First-principles data

Compound  System  Functional  Remark  Reaction energy for chemisorption from the gas, with reaction at the surface (negative = exothermic) [eV]
acetylacetone (enol) adsorbed on GaN(10-10), with one NH2 on each top Ga and one H on each top N  coverage 1.01 per nm², reacted: split into C5H7O2 (unbound) and H (on N), 1 O-H bond opened  r2SCAN+rVV10  not checked against measurements; other products may be lower  -1.26
acetylacetone (enol) adsorbed on bare amorphous HfO2  coverage 0.84 per nm², reacted: split into C5H7O2 (on Hf) and H (on O), 1 O-H bond opened  r2SCAN+rVV10  not checked against measurements; one small patch, and a learned potential made the glass; other products may be lower  -2.79
atomic N adsorbed on α-quartz SiO2(10-10) with 7.6 vicinal silanols per nm²  coverage 0.76 per nm², reacted: NH (with H from the surface, on O)  ωB97M-V//r2SCAN+rVV10  the same calculation in r2SCAN+rVV10 missed its lab check; other products may be lower  -1.45
WOCl4 adsorbed on bare Mo(110)  coverage 0.89 per nm², reacted: split into WOCl3 (on Mo) and Cl (on Mo), 1 W-Cl bond opened  r2SCAN+rVV10  this method missed its lab check; other products may be lower  -6.54
OH on the Co(0001) surface covered by one monolayer of H occupying fcc threefold hollows  coverage 1.19 per nm², reacted: OH2 (with H from the surface, unbound)  RPBE  not checked against measurements; other products may be lower  -2.72
O₂ on unpassivated, bare Nb(110)  coverage 0.81 per nm², reacted: split into 2 × O (on Nb), 1 O-O bond opened  RPBE  the same calculation in r2SCAN+rVV10 missed its lab check  -8.92
HCOOH(ads) on bare β-phase Si₃N₄(0001)  coverage 0.67 per nm², reacted: split into OH (on Si) and CHO (on N and Si), 1 C-O bond opened  RPBE-D3//r2SCAN+rVV10  not checked against measurements; the surface is metastable, as it has a lower form; other products may be lower  -5.15
acetylacetone (enol) adsorbed on hydroxylated α-Al2O3(1-102), with 4.1 terminal OH and 4.1 bridging OH per nm²  coverage 0.82 per nm², reacted: split into C5H7O2 (on Al) and H (on O), 1 O-H bond opened  HSE06-D3//r2SCAN+rVV10  not checked against measurements; other products may be lower  -1.79
Ge(100)-(2×1) with one H on each dimer atom and adsorbed C₂H₄  coverage 0.78 per nm², reacted: C2H5 (with H from the surface, on Ge)  rev-vdW-DF2//r2SCAN+rVV10  not checked against measurements; other products may be lower  -1.40
hexafluoroacetylacetone (enol) adsorbed on hydroxylated bixbyite In2O3(111), with 3.4 bridging OH per nm²  coverage 0.56 per nm², reacted: split into C5HO2F6 (on In) and H (on O), 1 O-H bond opened  ωB97M-V//r2SCAN+rVV10  not checked against measurements; other products may be lower  -2.07
N₂O on unpassivated, bare Cu(100)  coverage 0.99 per nm², reacted: split into N2 (on Cu) and O (on Cu), 1 N-O bond opened  vdW-DF2  the same calculation in r2SCAN+rVV10 missed its lab check; other products may be lower  -2.66
CO₂ adsorbed on silicon (100)-(2×1) with one NH₂ and one H on every dimer, the NH₂ groups lined up on the same side of the row  coverage 0.85 per nm², reacted: 1 of its O on 1 Si, its C on 1 Si, inserted into a surface bond, and in the surface 1 Si-Si bond opened  HSE06-D3//r2SCAN+rVV10  not checked against measurements; other products may be lower  -0.70
Si₂Cl₆ on θ-TaN(0001), clean Ta-terminated slab  coverage 1.12 per nm², reacted: split into Si2 (on Ta) and 6 × Cl (on Ta), 6 Si-Cl bonds opened  vdW-DF2  the same calculation in r2SCAN+rVV10 missed its lab check; the surface is metastable, as it has a lower form; other products may be lower  -7.90
XeF₂ on the bare (111) surface of bixbyite Y₂O₃  coverage 0.52 per nm², reacted: split into Xe (on Y) and 2 × F (on Y), 2 Xe-F bonds opened  rev-vdW-DF2//r2SCAN+rVV10  not checked against measurements; other products may be lower  -4.09